A neutral Ti vacancy in MnTiSe3 [P1, #1] (30-atom cell, chemical potentials of the pure elements) was studied in r2SCAN+rVV10, where its E_form equals 3.17 eV.

Within PET-OMat-S (machine-learned potential), a neutral Al vacancy in NiAl2 [P-3m1, #164] (27-atom simulation cell, Ni-rich chemical potentials) is found to have an E_form of 1.23 eV.

A neutral Si vacancy (site 6 of 6) in Sn2Si3 [R3m] (30-atom cell, Si-rich) was studied in AM05 (remark: doubtful: it includes the strain energy of another functional's geometry), where its E_form equals 1.51 eV.

A neutral B vacancy in NaPt3B [P6/mmm, #191] (30-atom cell, chemical potentials of the pure elements) was studied in PET-OMAD-S (machine-learned potential), where its E_form equals 2.19 eV.

A neutral H interstitial in Rb3NaMg4F12 [Im-3m] (40-atom cell, from the pure elements) was studied in DFT-PBE, where its E_form equals 2.70 eV.

Within DFT (LDA), a neutral Ge vacancy (site 4 of 5) in Sn3Ge5 [R3m] (32-atom cell, Ge-rich) (remark: doubtful: it includes the strain energy of another functional's geometry) is found to have an E_form of 1.89 eV.

The neutral Cd self-interstitial in ordered Cd0.75Zn0.25Te [P-43m, #215] (32-atom cell, chemical potentials of the pure elements) was studied in DFT-PBEsol, where its E_form equals 1.67 eV.

Within DFT-PBEsol, a neutral Ge vacancy in ordered Ge0.5Si0.5O2 [Pmn2_1, #31] (48-atom cell, chemical potentials of the pure elements) is found to have an E_form of 11.33 eV.